Simulation summary

formula & system & functional & remark & result \\
\hline
interstitial N in a stack of monoclinic HfO2(010) between TiN(001) electrodes with 3.7 more O per nm² & 1.7 Å from the electrode's outer plane at interface 1, 9.4×10¹³ per cm² & HSE06 hybrid DFT & one site in one model; not checked against measurements & E^f at E$_{F}$ of the metal electrode, vs. N$_{2}$ molecules 1.41 eV \\
O interstitial in a stack of monoclinic ZrO$_{2}$(010) between two TiN(001) electrodes with 5.5 more O per nm² & distance to the outermost electrode plane 2.5 Å, interface 1, sheet density 9.2×10¹³ cm⁻² & HSE06 hybrid DFT & one site in one model; not checked against measurements & E^f at E$_{F}$ of the metal electrode, vs. O$_{2}$ molecules -1.94 eV \\
Nb incorporated in place of Hf in a stack of (010)-oriented monoclinic HfO$_{2}$ between (110)-oriented molybdenum electrodes with 5.6 additional O per nm² & distance to the outermost electrode plane 3.2 Å, interface 1, in HfO$_{2}$ (monoclinic), coordination 7 O, sheet density 9.4×10¹³ cm⁻² & GGA-PBEsol & one site in one model; not checked against measurements & formation energy at the electrode's Fermi level (against bcc Nb and hcp Hf) 2.72 eV \\
an O vacancy in a stack of monoclinic HfO2(001) between TaN(001) electrodes & 4.4 Å from the electrode's outer plane at interface 1, in the monoclinic HfO2, at a site bonded to 3 Hf, 7.5×10¹³ per cm² & HSE06 hybrid DFT & one site in one model; not checked against measurements & E^f at E$_{F}$ of the metal electrode, vs. O$_{2}$ molecules 6.49 eV; ΔE$_{scav}$ for O from this site to an interstitial position in the bulk-like part of the electrode (< 0 favourable) 4.43 eV; reaction energy for O scavenging from this site by an existing N vacancy in the electrode (negative = exothermic) 4.02 eV; relocation energy of oxygen from this site to the nearest interface (negative if favorable) 0.37 eV \\
F_O in orthorhombic Hf$_{0.5}$Zr$_{0.5}$O$_{2}$ between TiN(111) electrodes with 5.6 extra O per nm² & host: orthorhombic Hf$_{0.5}$Zr$_{0.5}$O$_{2}$, site coordination: 2 Hf + 1 Zr, distance from electrode surface plane: 7.1 Å at interface 1, density: 6.3×10¹³ cm⁻² & r2SCAN meta-GGA & one site in one model; not checked against measurements & defect formation energy at the electrode Fermi level, referenced to F$_{2}$ and O$_{2}$ molecules 0.86 eV \\
an O vacancy in a stack of monoclinic HfO2(010) between W(110) electrodes with 5.6 more O per nm² & 6.5 Å from the electrode's outer plane at interface 1, in the monoclinic HfO2, at a site bonded to 3 Hf, 9.4×10¹³ per cm² & HSE06 hybrid DFT & one site in one model; not checked against measurements & E^f at E$_{F}$ of the metal electrode, vs. O$_{2}$ molecules 6.49 eV; ΔE$_{scav}$ for O from this site to an interstitial position in the bulk-like part of the electrode (< 0 favourable) 7.05 eV; relocation energy of oxygen from this site to the nearest interface (negative if favorable) 2.70 eV \\
La on Hf's site in a stack of amorphous HfO2 between Ru(0001) electrodes & 2.6 Å from the electrode's outer plane at interface 1, at a site bonded to 5 O + 3 Ru, 10.5×10¹³ per cm² & GGA-PBEsol & one site in one model; includes a wider rearrangement of the stack; not checked against measurements & E^f(E$_{F}$ = E$_{F}$,electrode) with μ_La from dhcp La and μ_Hf from hcp Hf -0.43 eV \\
H interstitial in a Pt(111)/monoclinic HfO$_{2}$(010)/Pt(111) stack & at a distance of 8.8 Å from the surface atomic plane of the electrode at interface 2, within monoclinic HfO$_{2}$, areal concentration 9.4×10¹³ cm⁻² & HSE06 hybrid DFT & one site in one model; run without spin; only one void was searched; not checked against measurements & E^f at E$_{F}$ of the metal electrode, vs. H$_{2}$ molecules 0.54 eV \\